Computed values

crystal; case; functional; remark; Bader atomic charge of the O atom taking part in the reaction, at the transition state [e]; Bader atomic charge of the H atom taking part in the reaction, at the transition state [e]; Bader atomic charge of the Ru atom taking part in the reaction, at the transition state [e]; Bader atomic charge of the C atom taking part in the reaction, at the transition state [e]
methylated a-SiO2 (SiOCH model) with 2.8 Si-CH3 and 1.4 OH per nm²; "reaction O-H* + Ru(tmm)(CO)3 → O-Ru(CO)3(tmm·H)* (Ru(tmm)(CO)3 = tricarbonyl(trimethylenemethane)ruthenium) at a full inhibitor layer of benzoic acid (bound by PhCOOH + OH* → C7H5O2* + H2O; 0.7 per nm²), 1.45 nm² cell"; r2SCAN+rVV10; "one patch of a glass that a learned potential made; the slab may have a lower form"; -1.44; 0.49; 1.01; -0.19